Calculated properties

Task: estimate the DFT-PBEsol result for rutile-type TiO2 ((111) layer lattice-matched to SnO2 by in-plane strain, space group No. 9, Cc) (remark: not checked against measurements).
Answer: strain energy relative to the stress-free cell 140.6 meV per formula unit, mean in-plane stress (positive if tensile) 11.0 GPa, strain imposed on the film's plane through the basal lattice constant (positive if tensile) 3.83 % and strain imposed on the film's plane through lattice constant c (positive if tensile) 9.26 %

Task: estimate the a collision-limit estimate on ωB97M(2)//PBE0-D3(BJ) with Lindemann falloff result for the gas-phase reaction CH3CCC(CH3)O → CH3CCCO + CH3 (remark: not checked against measurements).
Answer: log10 of an upper bound on the rate constant in s⁻¹ (300 °C, in 100 Pa of N2) -14.8

Q: What does LAK + Landauer transport give for the hcp Ru(0001) / Al-terminated θ-CuAl2(110) junction (ordered bottom → top, 3:1 lateral supercell, strained ≤2.3%, close-packed directions in parallel) (remark: the same calculation in r2SCAN missed its lab check on sharp joins of pure metals; an idealized interface)?
A: The specific resistance is 1.84 fΩ m², the mean electron reflection probability (incident from the lower Ru) is 77.9 %, the mean electron reflection probability (incident from the upper CuAl2) is 58.4 % and the Landauer conductance per area is 0.3711 ×10¹⁵ S/m².

Task: estimate the r²SCAN+rVV10 result for a free-standing (011) film of 16 cation layers cut from monoclinic (P21/c) HfO2 (bare) (remark: not checked against measurements).
Answer: mean bond length in cation layer 7 (counted from the surface, mean of both faces) 2.125 Å and mean bond length in cation layer 8 (counted from the surface, mean of both faces) 2.125 Å

Q: What does rev-vdW-DF2//r²SCAN+rVV10 give for BCl3 on the 2×1 reconstructed Si(100) surface terminated by one F per dimer atom (coverage 0.85 per nm², reacted: split into BFCl2 (with F from the surface, unbound) and Cl (on Si), 1 B-Cl bond opened) (remark: not checked against measurements; other products may be lower)?
A: The reactive adsorption energy from the gas (negative if exothermic) is -0.65 eV.

Q: What does r²SCAN + T-matrix and Boltzmann transport give for the N vacancy in GaN (+3 charge state, 1 × 10²⁰ defects per cm³, excluding phonon scattering by free carriers) (remark: this method missed its lab check on dopants that give free carriers; the defect's scattering is probably a little low; a lower structure may have been missed; this charge state may not be the stable one)?
A: The mean phonon-defect scattering rate (1 THz) is 0.26 ns⁻¹, the mean phonon-defect scattering rate (1.5 THz) is 1.5 ns⁻¹, the mean phonon-defect scattering rate (2 THz) is 5.2 ns⁻¹, the mean phonon-defect scattering rate (3 THz) is 65 ns⁻¹, the mean phonon-defect scattering rate (4 THz) is 130 ns⁻¹ and the mean phonon-defect scattering rate (6 THz) is 78 ns⁻¹.

Q: What does r²SCAN+rVV10 give for an O atom (in CH3O; bonded to C, and to 3 Ta of the surface) of reacted MeOH (split into CH3O (on Ta) and H (on Ta)) on bare Ta(110) (coverage 0.81 per nm²) (remark: other products may be lower)?
A: The bond length O-C is 1.45 Å, the shortest bond length O-Ta (to the surface) is 2.17 Å, the longest bond length O-Ta (to the surface) is 2.21 Å and the height above the adsorbate-free surface's top heavy atom is 1.3 Å.

Q: What does transition-state theory on rev-vdW-DF2//r²SCAN+rVV10 give for the etch step (*O)3SiF + H2(g) → (*O)2SiHF + *OH (H2 breaking the Si-O back bond) on low-cristobalite SiO2(101) carrying 4.9 single silanol (≡Si–OH) sites per nm² (1.63 nm² surface cell) (remark: r2SCAN+rVV10 missed its lab check on barriers)?
A: The log10 of the rate of crossing the barrier in s⁻¹ (from the gas at 1 Torr, per free site, 25 °C) is -37.2, the log10 of the rate of crossing the barrier in s⁻¹ (from the gas at 1 Torr, per free site, 250 °C) is -19.6 and the log10 of the rate of crossing the barrier in s⁻¹ (from the gas at 1 Torr, per free site, 600 °C) is -10.2.

Q: What does ωB97M-V//PBE0-D3(BJ) give for the gas-phase reaction Al(N(CH3)2)2(iPr-amd) → Al(N(CH3)2)(iPr-amd) + N(CH3)2 (iPr-amd: N,N'-diisopropylacetamidinate) (remark: not checked against measurements)?
A: The reaction enthalpy at 298 K is 409.9 kJ/mol.

Q: What does r²SCAN+rVV10//rev-vdW-DF2 give for the reaction cyclo[CH2CH2CH2CH2CH2]* → cyclo[CH2CH2CH2CH2CH]* + H* on Mo/N-terminated β-Mo2N(001) (remark: not checked against measurements)?
A: The reaction energy (each species adsorbed separately) is -0.26 eV.

Q: What does binary-encounter-Bethe (BEB) theory on Hartree-Fock orbitals with an ωB97M-V threshold give for gaseous HOF (name: hypofluorous acid) (remark: not checked against measurements)?
A: The total electron-impact ionization cross section at 15 eV is 0.0850 Å², the total electron-impact ionization cross section at 20 eV is 0.382 Å², the total electron-impact ionization cross section at 30 eV is 1.28 Å², the total electron-impact ionization cross section at 50 eV is 2.30 Å², the total electron-impact ionization cross section at 70 eV is 2.76 Å² and the total electron-impact ionization cross section at 100 eV is 2.98 Å².

Task: estimate the RPBE on r²SCAN+rVV10 geometries result for a shorted capacitor of polar (Pca21) Hf0.5Zr0.5O2 (001) between W(110) electrodes (8 cation planes thick, ordered alloy, bcc W strained to fit the film, abrupt single-domain model, polarization counted from cubic fluorite, with 1 O added for each outermost cation at its top interface) (remark: not checked against measurements; such voltages were far off in lab checks, mostly with the wrong sign).
Answer: built-in voltage (top electron barrier minus bottom, at zero displacement field) 0.05 V